Computed values

| compound | space group | system | theory | result |
|---|---|---|---|---|
| tetragonal RuZrN | P4/nmm, tetragonal | - | r2SCAN meta-GGA | near-Fermi-level density of states (DOS, window half-width ≈ 0.2 eV) 0.620 states/eV per atom |
| Ta2GaC MAX phase | P63/mmc | -2.4% biaxial strain in the (0001) plane | MS-PBEl | near-Fermi-level density of states (DOS, window half-width ≈ 0.2 eV) 0.350 states/eV per atom; strain energy 15.58 meV atom⁻¹; ⟨σ_∥⟩ (tension positive) -7.795 GPa |
| Mo2RhCo | Pmmm | +1.2% uniaxial strain along [001] | r2SCAN meta-GGA | near-Fermi-level density of states (DOS, window half-width ≈ 0.2 eV) 0.579 states/eV per atom; mean Fermi speed 5.080 10⁵ m/s; strain energy 2.691 meV atom⁻¹; axial stress under uniaxial loading (tensile positive) 5.149 GPa |
| rhombohedral SnGe | R3̄m, rhombohedral | +2% (0001) biaxial strain, out-of-plane dimension fixed | DFT-LDA | near-Fermi-level density of states (DOS, window half-width ≈ 0.2 eV) 0.195 states/eV per atom; mean Fermi speed 5.118 10⁵ m/s |
| cubic ZnCdPdSc | F4̄3m, cubic | keeping the ScPdAuZn lattice | DFT (PBEsol) | near-Fermi-level density of states (DOS, window half-width ≈ 0.2 eV) 0.551 states/eV per atom; mean Fermi speed 5.486 10⁵ m/s; Drude plasma energy ħω_p averaged over directions 5.322 eV; ρ_0λ averaged over transport directions 10.25 10⁻¹⁶ Ω m² |
| tetragonal Ir₅TiP | P4/mmm, tetragonal | - | r2SCAN meta-GGA | near-Fermi-level density of states (DOS, window half-width ≈ 0.2 eV) 0.453 states/eV per atom |
| TaPtZn2 | P4mm | - | vdW-DF2 | near-Fermi-level density of states (DOS, window half-width ≈ 0.2 eV) 0.405 states/eV per atom; mean Fermi speed 4.612 10⁵ m/s |
| orthorhombic Cu₅Ag | Cmmm, orthorhombic | - | r2SCAN meta-GGA | near-Fermi-level density of states (DOS, window half-width ≈ 0.2 eV) 0.290 states/eV per atom |
| NbGe2 | I4/mmm | on the lattice of WGe2 | r2SCAN meta-GGA | near-Fermi-level density of states (DOS, window half-width ≈ 0.2 eV) 0.277 states/eV per atom; mean Fermi speed 7.645 10⁵ m/s |
| cubic CuCo₂Nb | Fm3̄m, cubic | (001) biaxial strain, ε = +1.5% | mBEEF | near-Fermi-level density of states (DOS, window half-width ≈ 0.2 eV) 0.341 states/eV per atom; mean Fermi speed 3.225 10⁵ m/s; strain energy 2.718 meV atom⁻¹; ⟨σ_∥⟩ (tension positive) 2.724 GPa |
| rock-salt InSe | Fm3̄m, cubic | uniaxial [001] strain of +3% | HSE06 hybrid DFT | near-Fermi-level density of states (DOS, window half-width ≈ 0.2 eV) 0.372 states/eV per atom; mean Fermi speed 10.33 10⁵ m/s; strain energy 2.423 meV atom⁻¹; axial stress under uniaxial loading (tensile positive) 0.940 GPa |
| monoclinic PtSnS₂Te₂ | P2/m, monoclinic | uniaxial [100] strain of -1.2% | optB88-vdW | near-Fermi-level density of states (DOS, window half-width ≈ 0.2 eV) 0.160 states/eV per atom |